Q: What does r2SCAN+rVV10 give for HoYNBr3 in C2/m?
A: The formation energy is -2.14 eV per atom.

Q: What does r²SCAN give for MgPd2Sb in P6_3/mmc?
A: The formation energy is -0.58 eV per atom.

Task: estimate the r²SCAN result for SrPdPt2Ga4 in R-3m.
Answer: formation energy -0.70 eV per atom

Task: estimate the r2SCAN+rVV10 result for Ga3ZrI7 in Cm.
Answer: formation energy -0.60 eV per atom

Q: What does r²SCAN give for Au2In3Sn in R3m?
A: The formation energy is -0.25 eV per atom.

Q: What does r²SCAN give for AuInAs2 in P2/m?
A: The formation energy is -0.08 eV per atom.

Q: What does r2SCAN+rVV10 give for CsLiThTe3 in Cmcm?
A: The formation energy is -1.44 eV per atom.

Task: estimate the r²SCAN result for FePd2Pt2 in I4/mmm.
Answer: formation energy -0.21 eV per atom

Task: estimate the r2SCAN+rVV10 result for Rb2CeSe3 in C2/m.
Answer: formation energy -1.72 eV per atom

Task: estimate the r²SCAN result for MgNb3Fe8 in R3m.
Answer: formation energy 0.00 eV per atom

Task: estimate the r²SCAN result for MgAu3In in Cm.
Answer: formation energy -0.35 eV per atom

Task: estimate the r²SCAN result for HfTiMnFe in F-43m.
Answer: formation energy -0.09 eV per atom